Computed values

clean (100)-oriented TiN surface, reaction Y(MeCp)3 → Y(MeCp)2* + MeCp* (Y(MeCp)3 = tris(methylcyclopentadienyl)yttrium) at a full inhibitor layer of aniline (bound by aniline → C6H6N* + ½ H2; 4.5 per nm²), less one molecule per cell,, 1.78 nm² supercell, gas pressure 10 Pa by transition-state theory on rev-vdW-DF2//r2SCAN+rVV10 (remark: not checked against measurements; a surface atom is drawn up, over an unknown barrier; from a constrained structure, not a true saddle; with estimated vibrations) → log10 of the rate constant from the adsorbed state in s⁻¹ at 250 °C -57.6
W(110)-(2×1)-O (0.5 ML, threefold hollow sites), reaction [C6H6N]* + HfCl4 → Cl* + [C6H6N]HfCl3 at a full inhibitor layer of aniline (bound by aniline → C6H6N* + ½ H2; 3.5 per nm²), 1.70 nm² supercell, gas pressure 10 Pa by transition-state theory on optB88-vdW//r2SCAN+rVV10 (remark: not checked against measurements; from a constrained structure, not a true saddle; the top may be a constrained point on the way into the layer; with estimated vibrations) → Arrhenius parameter E_a for the rate constant from the adsorbed state at 250 °C 1.58 eV, log10 of the rate constant from the adsorbed state in s⁻¹ at 250 °C -2.5, log10 of the reaction probability at 250 °C -15.3
α-cristobalite SiO2(101) with 4.9 single silanols per nm², reaction O-H* + HfCl4 → O-HfCl3* + HCl at a full inhibitor layer of (dimethylamino)trimethylsilane (bound by SiMe3(NMe2) + H* → SiC3H9* + C2H7N; 2.5 per nm²), less one molecule per cell,, 1.63 nm² cell, gas at 10 Pa by transition-state theory on rev-vdW-DF2//r2SCAN+rVV10 (remark: not checked against measurements; from a constrained structure, not a true saddle; with estimated vibrations) → Arrhenius parameter E_a for the rate constant from the adsorbed state at 250 °C 0.60 eV, log10 of the rate constant from the adsorbed state in s⁻¹ at 250 °C 7.4, log10 of the reaction probability at 250 °C -2.0
amorphous HfO2 with 6.7 OH per nm², reaction O-H* + HfCp(OMe)3 → O-Hf(OMe)3* + CpH (HfCp(OMe)3 = (cyclopentadienyl)trimethoxohafnium) at a full inhibitor layer of butanethiol (bound by BuSH + OH* → C4H9S* + H2O; 3.3 per nm²), 1.19 nm² cell, gas at 10 Pa by transition-state theory on HSE06-D3(BJ)//r2SCAN+rVV10 (remark: not checked against measurements; one patch of a glass that a learned potential made; with estimated vibrations) → log10(net TOF / s⁻¹) at 150 °C, without competing reactions -15.8, log10(net TOF / s⁻¹) at 250 °C, without competing reactions -14.2, log10(net TOF / s⁻¹) at 350 °C, without competing reactions -13.1